r²SCAN+rVV10 predicts that tetragonal Cu13Ti5Se16 (I-42m, tetragonal) has a volume of 20.8 Å³ per atom.
HSE06 hybrid DFT predicts that InTiO3 (P-31m) has a theoretical band gap of 3.30 eV.
r²SCAN+rVV10 predicts that WTeCl7 (C2/m) has a volume of 26.1 Å³ per atom.
r²SCAN+rVV10 predicts that orthorhombic AgInOCl2 (Pmmn, orthorhombic) has a volume of 20.0 Å³ per atom.
r²SCANh gives tetragonal CsFeF4 (P4/mmm, tetragonal) a theoretical least direct gap of 4.11 eV and a density of 4.37 g/cm³.
GGA-PBE predicts that cubic Mn2RuPt (Fm-3m, cubic) has a density of 11.94 g/cm³, an energy above competing phases of 121 meV/atom, a cohesive energy of 5.14 eV/atom and a states at Fermi level of 1.10 per eV per atom.
r²SCAN+D4 gives orthorhombic arsenic trioxide (Fdd2, orthorhombic) a density of 3.92 g/cm³. When As2O3 (phase not stated) is measured, the density is 3.865 g/cm³ (289 K, specific gravity 60/60 F).
r²SCAN linear response, Monte Carlo predicts that CsMo2F7 (P4/mmm) has a Néel temperature by linear response of 237 K.
r²SCAN+U predicts that monoclinic CaNi2O4 (P21/m, monoclinic) has a density of 4.69 g/cm³.
HSE06 hybrid DFT predicts that tetragonal La2AlO3N (I4mm, tetragonal) has a theoretical band gap of 2.20 eV.
r²SCAN+rVV10 predicts that monoclinic Zn3Al2Sb2Te3 (C2, monoclinic) has a density of 5.09 g/cm³, an energy above competing phases of 27 meV/atom and a cohesive energy of 2.95 eV/atom.
GGA-PBE predicts that Sc3SnB4 (P-6m2) has a bulk modulus of 134 GPa.